crystal	space group	theory	result
CsICl<sub>3</sub>	I4/mmm, No. 139	r²SCAN+rVV10	electron mass (in the ab plane) 0.35 m_e; electron mass (along c) 50 m_e
DyNd<sub>2</sub>Na<sub>3</sub>Te<sub>6</sub>	C2/m, No. 12	r²SCAN+rVV10	electron mass (along b) 0.40 m_e; electron mass (along a) 0.40 m_e; electron mass (normal to the ab plane) 0.58 m_e
CrNa<sub>3</sub>Rb<sub>3</sub>Br<sub>8</sub>	C2/m, No. 12	r²SCAN+U+rVV10	electron mass (along b) 2.5 m_e; electron mass (along c) 10 m_e
WBa<sub>3</sub>O<sub>6</sub>	P-1, No. 2	r2SCAN meta-GGA	electron mass (at 22° from [110]) 0.70 m_e; electron mass (at 18° from [1−10]) 0.99 m_e; electron mass (at 5° from c) 1.6 m_e
Nb<sub>3</sub>O<sub>7</sub>F	Cmmm, No. 65	r2SCAN meta-GGA	electron mass (along c) 0.26 m_e; electron mass (along a) 0.92 m_e; electron mass (along b) 1.1 m_e
NpCsCl<sub>6</sub>	R-3m, No. 166	r²SCAN+rVV10	electron mass (in the ab plane) 3.8 m_e
TiLiNaN<sub>2</sub>	C2/m, No. 12	r2SCAN meta-GGA	electron mass (at 3° from c) 0.70 m_e; electron mass (along b) 2.5 m_e; electron mass (at 3° from the normal to the bc plane) 5.1 m_e
VCaLiO<sub>4</sub>	Cmcm, No. 63	r2SCAN meta-GGA	electron mass (along a) 2.1 m_e; electron mass (along b) 3.4 m_e; electron mass (along c) 12 m_e
La<sub>2</sub>O<sub>2</sub>Se	P-3m1, No. 164	r2SCAN meta-GGA	electron mass (in the ab plane) 0.98 m_e; electron mass (along c) 1.1 m_e
terbium uranium selenide (TbUSe4)	C2/m	r²SCAN+rVV10	electron mass (along b) 4.0 m_e; electron mass (at 10° from c) 9.6 m_e; electron mass (at 10° from the normal to the bc plane) 22 m_e
C<sub>13</sub>H<sub>12</sub>N<sub>2</sub>O	P-1, No. 2	r²SCAN+rVV10	electron mass (at 16° from [111]) 3.1 m_e; electron mass (at 24° from the normal to the bc plane) 5.0 m_e; electron mass (at 16° from [1−11]) 8.2 m_e
K2Ag2SiS4	Fddd	r2SCAN meta-GGA	electron mass (along a) 0.28 m_e; electron mass (along c) 0.37 m_e; electron mass (along b) 0.41 m_e
KCu<sub>2</sub>Se<sub>2</sub>O<sub>10</sub>H<sub>2</sub>	C2/m, No. 12	r2SCAN meta-GGA	electron mass (along b) 0.85 m_e; electron mass (at 5° from c) 21 m_e
CrHfTaO6	P42nm	r²SCAN+U	electron mass (in the ab plane) 1.9 m_e; electron mass (along c) 1.1 m_e
CmZnSbO	P4/nmm	r2SCAN meta-GGA	electron mass (in the ab plane) 0.14 m_e; electron mass (along c) 2.5 m_e
BaNi2F8	C2	r²SCAN+U	electron mass (at 7° from the normal to the bc plane) 2.3 m_e; electron mass (at 7° from c) 5.2 m_e; electron mass (along b) 7.4 m_e
CrInSe<sub>3</sub>	Pnma, No. 62	r²SCAN+rVV10	electron mass (along b) 1.8 m_e; electron mass (along a) 2.5 m_e; electron mass (along c) 4.4 m_e
C<sub>10</sub>H<sub>10</sub>N<sub>4</sub>O<sub>6</sub>	Fdd2, No. 43	r²SCAN+rVV10	electron mass (along c) 2.0 m_e; electron mass (along b) 28 m_e; electron mass (along a) 37 m_e
Li4MnV3(PO4)4	Pm	r²SCAN+U	electron mass (along b) 0.59 m_e; electron mass (at 11° from the normal to the ab plane) 0.61 m_e; electron mass (at 11° from a) 0.66 m_e
C6H2N3O7Tl	P21/c	r²SCAN+rVV10	electron mass (normal to the ab plane) 3.0 m_e; electron mass (along b) 5.1 m_e; electron mass (along a) 5.9 m_e
Mn<sub>2</sub>Ag<sub>5</sub>F<sub>12</sub>	C2/m, No. 12	r²SCAN+U	electron mass (along b) 1.3 m_e; electron mass (at 4° from a) 16 m_e
LaAgK<sub>2</sub>Br<sub>6</sub>	P2<sub>1</sub>/c, No. 14	r²SCAN+rVV10	electron mass (along b) 17 m_e; electron mass (at 23° from the normal to the bc plane) 50 m_e
Cs2Y2US6	C2/m	r²SCAN+rVV10	electron mass (along a) 17 m_e; electron mass (along b) 29 m_e
TiGeSe<sub>4</sub>	Cmc2<sub>1</sub>, No. 36	r²SCAN+rVV10	electron mass (along a) 0.43 m_e; electron mass (along c) 1.4 m_e; electron mass (along b) 1.7 m_e